DFT results

HSEsol run on Ta-W-Ru compound Ta3W2Ru (P4/mmm, tetragonal), (110)-oriented surface, t_film = 6.8 Å finished: computed bandgap = 0.00 eV
DFT (PBEsol) run on YSc2Pt9 (P4/mmm), W substituting for Sc, 1 in 4 finished: density of electronic states g(E) within roughly 0.4 eV on either side of the Fermi level = 0.490 states/eV per atom
PET-OMAD-S (machine-learned potential) run on calcium rhodium gallium germanide CaRh2GaGe (I4mm, tetragonal), silicon-for-gallium substitution (Si_Ga), on 1 of 5 sublattice sites finished: substitution energy = -0.84 eV
MACE-MPA-0 (machine-learned potential) run on In-Sn compound In6Sn7 (R-3m, rhombohedral), (10-11)-oriented surface, t_film = 10.9 Å (remark: doubtful: the cells may differ in a second way, such as a distortion that only some of them made, so their differences needn't come from the stated change) finished: surface formation energy = 0.23 J/m^2
hybrid DFT (HSE06) run on Ag-Cu-In compound AgCu3In (P-1, triclinic) finished: computed bandgap = 0.00 eV
DFT (PBEsol) run on FeAsO4 (C2), neutral As interstitial, 24-atom cell (remark: doubtful: the moment doesn't fit the electron count, so bands are partly filled on this k-mesh) finished: net spin magnetic moment per cell = 0.794 μ_B, highest spin magnetic moment among all atomic sites = 3.589 μ_B
DFT (r2SCAN) run on Ag-Cu-Sn compound Ag2CuSn (Pm, monoclinic) finished: enthalpy of formation = 0.08 eV/atom
PET-MAD-S 1.6 (machine-learned potential) run on LaAu2GaSi (P4/nmm), (100) surface, 10.8 Å film finished: surface formation energy = 1.15 J/m^2
DFT (PBEsol) run on Ni3In4 (C2/m) finished: V/N = 17.5 Å3/atom
mBJ run on cesium strontium bismuth oxide CsSr2BiO5 (Immm, orthorhombic) finished: median optical transition energy = 9.087 eV
MACE-MPA-0 (machine-learned potential) run on BaZnAl3 (I-4m2), (100) surface, 6.7 Å film finished: surface formation energy = 0.71 J/m^2
DFT (r2SCAN) run on gamma-MnO2 (C2/m), (001) surface, 15.0 Å film (remark: not the ground state) finished: net spin moment = 1.00 μ_B/atom